formula  system  method  remark  result
clean Si(001)-2×1 with rebonded SB steps  reaction SiH3Cl(g) → SiH2Cl* + H* (dissociative adsorption) at two neighbouring rebonded atoms at a step's foot (bare Si and bare Si), 4.73 nm² cell  transition-state theory on HSE06-D3(BJ)//r2SCAN+rVV10  r2SCAN+rVV10 missed its lab check on barriers; the steps were kept buckled, though a level form with spins is lower in some methods  log10 of the rate constant of crossing the barrier in s⁻¹ (from the adsorbed state, 1000 °C) 11.5
α-cristobalite SiO2(101) with 4.9 single Si-OH groups per nm²  reaction B-O-H* + HfCl4 → B-O-HfCl3* + HCl (next cycle's ligand exchange; following O-H* + BCl3 → O-BCl2* + HCl and then O-BCl2* + H2O → O-BCl(OH)* + HCl and then O-BCl(OH)* + H2O → O-B(OH)2* + HCl; the grafted B is bonded to one O of the surface), 1.63 nm² cell  transition-state theory on rev-vdW-DF2//r2SCAN+rVV10  r2SCAN+rVV10 missed its lab check on barriers; the products lie above the transition state  log10 of the rate constant of crossing the barrier in s⁻¹ (from the adsorbed state, 400 °C) 9.4
H-terminated Si(110) except at the reaction site  reaction Si2H6(g) → Si2H5* + H* (dissociative adsorption; Si2H5 goes to the Ge atom and H to the Si atom) at two bonded surface atoms (bare Si and bare Ge), 1.25 nm² cell  transition-state theory on HSE06-D3(BJ)//r2SCAN+rVV10 with a ωB97M-V cluster correction  r2SCAN+rVV10 missed its lab check on barriers  log10 of the rate constant of crossing the barrier in s⁻¹ (from the adsorbed state, 800 °C) 9.9; log10 of the rate constant of crossing the barrier in s⁻¹ (from the adsorbed state, 1000 °C) 10.2